Al4In2P5Sb in P3m1, #156, neutral interstitial Cu, 36-atom supercell; TPSS (remark: doubtful: the moment doesn't fit the electron count, so bands are partly filled on this k-mesh); M_tot per cell 0.556 μB; maximum local spin moment 0.042 μB
Ni8LaP2 in C2/m, #12; HSE12s; mean density of states in a window of roughly ±0.4 eV centred on EF 0.425 states/eV per atom
ZnAgMg2Ba in I4mm, #107; r2SCAN+SOC; computed energy gap 0.0 eV
SrSnO3 (strontium tin oxide) in Imma, #74, Rh atom occupying a Sn lattice site, doped with 25% rhodium; DFT-PBEsol; M_tot per cell 1 μB; maximum local spin moment 0.522 μB
Ru2Rh2Co3 in R3m, (11-20) surface, 3.9 Å film; vdW-DF2 (remark: doubtful: it includes the strain energy of another functional's geometry); specific surface energy 1.8 J/m2
SnHfCd2O6 in P2_1/c, #14; DFT (r2SCAN); crystallographic density Dx 8.349 g/cm³; mean nearest-neighbour distance 2.108 Å; unit-cell edge length a 5.494 Å; length of lattice vector b 5.637 Å; lattice parameter c 9.653 Å; lattice parameter β (conventional cell) 124.7 °
Al4Ni3Ru3Nb2 in P1, #1, neutral Nb antisite on the Ru site (site 1 of 3), 36-atom supercell; DFT (r2SCAN); mean outward relaxation of the nearest neighbours around the defect 0.033 Å; max. displacement of host atoms 0.100 Å
Y2Co12P7 in P-6, As substituting for P (site 1 of 3), 1 in 14; DFT (r2SCAN) (remark: doubtful: the cells may differ in a second way, such as a distortion that only some of them made, so their differences needn't come from the stated change); mean density of states in a window of roughly ±0.4 eV centred on EF 0.464 states/eV per atom; spin polarization near the Fermi level 12.57 %; M_tot per cell 12.4 μB; maximum local spin moment 1.243 μB
PtTl2Cl5Br (100) in I4mm, #107, 10.4 Å thick; HISS; computed energy gap 3.3 eV
pseudobrookite-type aluminium titanate, W atom occupying a Ti lattice site, sublattice concentration 1/6; DFT (LDA) (remark: doubtful: it includes the strain energy of another functional's geometry); substitution energy 5.3 eV
GaAlCl4 in P21/c, S substituting for Cl (site 2 of 4), 1 in 16; rVV10 (remark: doubtful: the result may have an error that comes from the set-up or the analysis); maximum local spin moment 0.224 μB
Zn8S3Se4Te in P3m1, #156, In atom occupying a Zn lattice site (site 2 of 8), sublattice concentration 1/24; DFT-PBEsol; substitution energy 1.6 eV
Na2KCsTe2 (10-10) in P-3m1, #164, 9.3 Å thick; AM05; CBM depth below vacuum 1.9 eV
AgY2Mg in Fm-3m, #225, Au atom occupying an Ag lattice site, sublattice concentration 1/8; DFT (r2SCAN); mean density of states in a window of roughly ±0.4 eV centred on EF 0.862 states/eV per atom
Ga2AgPd2Sc in P-3m1, #164, neutral Pd antisite on the Ag site, 36-atom supercell; hybrid DFT (HSE06); mean density of states in a window of roughly ±0.4 eV centred on EF 0.336 states/eV per atom
LN-type zinc tin trioxide, Co atom occupying a Sn lattice site, sublattice concentration 1/8; hybrid DFT (HSE06) (remark: doubtful: the run may have ended in a false, metastable or unconverged electronic or spin state); computed largest gap near EF 1.803 eV; computed energy gap between occupied and unoccupied states 1.803 eV; M_tot per cell 1 μB; maximum local spin moment 1.512 μB [experimental value: undoped ZnSnO3 (R3c): band gap = 3.4 eV]